Calculated properties

Task: estimate the r2SCAN + spin-orbit coupling result for mobile holes (h⁺) in Rh₈Ca₃B₆ (Fmmm, #69) (remark: The undoped crystal's own electrons and holes change the coefficient by 10 μV/K or more up to 10²¹ per cm³ at 300 K, up to 10²¹ at 600 K and up to 10²¹ at 900 K, and the second set's often at heavier doping and lower temperature too. Those values, of which some even have their sign reversed, hang on the overlap, and on giving electrons and holes the same relaxation time. r2SCAN can close a real gap).
Answer: highest power factor over relaxation time (300 K) 1.3e-05 ×10¹⁰ W/(m K² s)

Task: estimate the r2SCAN result for L21 GaVRu₂.
Answer: mean phonon frequency (Ru) 193 cm-1, mean phonon frequency (V) 222 cm-1 and mean phonon frequency (Ga) 202 cm-1